Simulation summary

1. inward diffusive transport of nitrogen at the stepped (211)-oriented Ir surface, θ_N = 5.5 nm⁻² (4 atoms/cell), least-bound atom, IS: lowest subsurface minimum at depth ≤ 2.15 Å, FS: lowest minimum at depth 2.15–4.3 Å, rest of the adlayer still adsorbed: rev-vdW-DF2 + harmonic transition-state theory (remark: not checked against measurements) log10 of the rate constant in s⁻¹ (200 °C) -13.3, log10 of the rate constant in s⁻¹ (300 °C) -8.7, log10 of the rate constant in s⁻¹ (400 °C) -5.4
2. outward diffusion of O at the Co/Si-terminated CoSi(100) surface, the most weakly bound atom of an adsorbed layer of 10.3 O atoms/nm² (8 per cell), with the others left on the surface, from its most stable site up to 2.15 Å deep to that on the surface: r²SCAN+rVV10 + harmonic transition-state theory on rescaled rev-vdW-DF2 geometries and vibrations (remark: not checked against measurements; the slab may have a lower magnetic state; the highest saddle may be that of a move along the surface; the saddle leads to a state with another adatom moved) log10 of the rate constant in s⁻¹ (200 °C) 9.7, log10 of the rate constant in s⁻¹ (300 °C) 10.4, log10 of the rate constant in s⁻¹ (400 °C) 10.8
3. outward hopping of N atoms at the NiAl(110) surface with Al/Ni termination, least strongly bound atom of the N adlayer (5.7 nm⁻², 4 per cell), from its lowest-energy site within 2.15 Å below the surface to its lowest-energy adsorption site, other adatoms remaining on the surface: rev-vdW-DF2 + harmonic transition-state theory (remark: not checked against measurements) log10 of the rate constant in s⁻¹ (200 °C) 2.7, log10 of the rate constant in s⁻¹ (300 °C) 4.5, log10 of the rate constant in s⁻¹ (400 °C) 5.8
4. fluorine diffusion from below toward the W(100) surface, fluorine at 1.2 atoms/nm², resurfacing from the most favorable site at most 2.15 Å deep to the most favorable surface site: r²SCAN+rVV10 + harmonic transition-state theory on rescaled rev-vdW-DF2 geometries and vibrations (remark: not checked against measurements) log10 of the rate constant in s⁻¹ (200 °C) 8.0, log10 of the rate constant in s⁻¹ (300 °C) 8.7, log10 of the rate constant in s⁻¹ (400 °C) 9.1
5. nitrogen ingress at the (110) face of niobium, 1.6 N atoms/nm², from the lowest-energy site within 2.15 Å below the surface to the lowest-energy site at a depth of 2.15–4.3 Å: rev-vdW-DF2 + harmonic transition-state theory (remark: this method missed its lab check) log10 of the rate constant in s⁻¹ (200 °C) -3.3, log10 of the rate constant in s⁻¹ (300 °C) -0.4, log10 of the rate constant in s⁻¹ (400 °C) 1.6
6. amorphous-phase LaAlO3, reaction La-O + H2 → La-H + H-O of one molecule with one La-O bond, one representative site: d(La–O) = 2.5 Å, attacked La neighbors 8 O, leaving O neighbors 1 Al + 3 La, ∠La–O–X = 92°, 98°, 104° from this bond: transition-state theory on r²SCAN+rVV10 (remark: not checked against measurements; a learned potential made the glass; other bonds change too; may be several orders of magnitude too high; the search is unsure in glasses with a metal; includes the molecule's move from another atom, where it may react more easily; leaves out any barrier to the bond's final parting; no tunnelling or back reaction) log10 of the rate constant in s⁻¹ (once the molecule is beside the bond, 25 °C) -0.2
7. outward hopping of F atoms at the Ti5Si3(0001) surface with Si/Ti termination, 2.1 F atoms/nm², from the lowest-energy site at a depth of 2.15–4.3 Å to the lowest-energy site within 2.15 Å below the surface: rev-vdW-DF2 + harmonic transition-state theory (remark: not checked against measurements) log10 of the rate constant in s⁻¹ (200 °C) -8.2, log10 of the rate constant in s⁻¹ (300 °C) -4.6, log10 of the rate constant in s⁻¹ (400 °C) -2.0
8. C in-diffusion at Al-terminated Al3Ti(110), 1.4 C atoms/nm², from the lowest-energy site within 2.15 Å below the surface to the lowest-energy site at a depth of 2.15–5 Å: r²SCAN+rVV10 + harmonic transition-state theory on rescaled rev-vdW-DF2 geometries and vibrations (remark: not checked against measurements; a whole plane shifted sideways, so it may depend on the slab's size) log10 of the rate constant in s⁻¹ (200 °C) -10.9, log10 of the rate constant in s⁻¹ (300 °C) -6.7, log10 of the rate constant in s⁻¹ (400 °C) -3.7
9. inward H diffusion at Al-terminated θ-CuAl2(001), without tunnelling corrections, from the most favourable site in the first 2.15 Å below the surface to the most favourable one 2.15–5 Å deep, 1.4 H atoms/nm²: BEEF-vdW + harmonic transition-state theory on rescaled rev-vdW-DF2 geometries and vibrations (remark: not checked against measurements) log10 of the rate constant in s⁻¹ (200 °C) 10.8, log10 of the rate constant in s⁻¹ (300 °C) 11.3, log10 of the rate constant in s⁻¹ (400 °C) 11.6
10. H migration toward the surface in the Si-terminated hexagonal MoSi2(10-11) slab, initial state: most stable subsurface site down to 2.15 Å, final state: most stable surface site, 1.4 H atoms nm⁻², tunneling excluded: r²SCAN+rVV10 + harmonic transition-state theory on rescaled rev-vdW-DF2 geometries and vibrations (remark: not checked against measurements; almost no barrier, so only a formal rate) log10 of the rate constant in s⁻¹ (200 °C) 13.0, log10 of the rate constant in s⁻¹ (300 °C) 13.1, log10 of the rate constant in s⁻¹ (400 °C) 13.1
11. outward hopping of N atoms at the RuAl(110) surface with Al/Ru termination, 1.3 N atoms/nm², from the lowest-energy site at a depth of 2.15–4.3 Å to the lowest-energy site within 2.15 Å below the surface: r²SCAN+rVV10 + harmonic transition-state theory on rescaled rev-vdW-DF2 geometries and vibrations (remark: not checked against measurements; the slab may have a lower magnetic state) log10 of the rate constant in s⁻¹ (200 °C) -3.4, log10 of the rate constant in s⁻¹ (300 °C) -0.5, log10 of the rate constant in s⁻¹ (400 °C) 1.6
12. amorphous-phase ZnSnO3, reaction Sn-O + NH3 → Sn-NH2 + H-O of one molecule with one Sn-O bond, one site chosen for a low-lying TS, bond length 1.96 Å, attacked Sn neighbors: 5 O, leaving O neighbors: 1 Sn + 2 Zn, angles to the bond: 110°, 112°: transition-state theory on r²SCAN+rVV10 (remark: not checked against measurements; a learned potential made the glass; other bonds change too; the search is unsure in glasses with a metal; rough, as the saddle's unstable mode wasn't resolved; the attacked bond doesn't fully break; a higher saddle may lie on the way; no tunnelling or back reaction) log10 of the rate constant in s⁻¹ (once the molecule is beside the bond, 400 °C) 9.5, log10 of the rate constant in s⁻¹ (once the molecule is beside the bond, 900 °C) 11.0
13. outward F diffusion at the Ni-terminated (100) facet of δ-Ni2Si, with b < a < c, 9.6 F/nm² adsorbed layer (5 per cell), its most weakly bound atom going from the lowest-energy site at depths up to 2.15 Å to the lowest-energy site on the surface, the rest of the layer staying on the surface: rev-vdW-DF2 + harmonic transition-state theory (remark: not checked against measurements; the layer reconstructs the surface, and other reconstructions may be lower; a whole plane shifted sideways, so it may depend on the slab's size; the saddle leads to a state with another adatom moved) log10 of the rate constant in s⁻¹ (200 °C) 10.8, log10 of the rate constant in s⁻¹ (300 °C) 11.1, log10 of the rate constant in s⁻¹ (400 °C) 11.4
14. inward diffusion of O at the Al/Co-terminated CoAl(110) surface, the most weakly bound atom of an adsorbed layer of 4.4 O atoms/nm² (3 per cell), with the others left on the surface, from its most stable site on the surface to that up to 2.15 Å deep: BEEF-vdW + harmonic transition-state theory on rescaled rev-vdW-DF2 geometries and vibrations (remark: not checked against measurements; a lower route may have been missed; the saddle leads to a state with another adatom moved) log10 of the rate constant in s⁻¹ (200 °C) -11.7, log10 of the rate constant in s⁻¹ (300 °C) -7.4, log10 of the rate constant in s⁻¹ (400 °C) -4.3
15. hydrogenated amorphous silicon carbonitride (SiCN:H) with 21% H (modelled as Si46N32C26H28), reaction Si-N + H2 → Si-H + H-N of one molecule with one Si-N bond, at one 1.84 Å bond picked for a low product, with the attacked Si bonded to 1 N and 3 C, and the leaving N to 3 Si at angles of 84° and 132° to the bond: transition-state theory on r²SCAN+rVV10 (remark: not checked against measurements; the glass is a bond-switching model; this glass's gap and easiest reactions may be those of defects; may be several orders of magnitude too high; no tunnelling or back reaction) log10 of the rate constant in s⁻¹ (once the molecule is beside the bond, 25 °C) -12.4, log10 of the rate per bond in s⁻¹ (in equilibrium with the gas at 1 bar, 25 °C) -15.2
16. outward diffusion of N at the Mo(100) surface, 1.3 N atoms/nm², from its most stable site 2.15 to 4.3 Å deep to that up to 2.15 Å deep: BEEF-vdW + harmonic transition-state theory on rescaled rev-vdW-DF2 geometries and vibrations (remark: the same calculation in rev-vdW-DF2 missed its lab check) log10 of the rate constant in s⁻¹ (200 °C) 3.4, log10 of the rate constant in s⁻¹ (300 °C) 5.1, log10 of the rate constant in s⁻¹ (400 °C) 6.3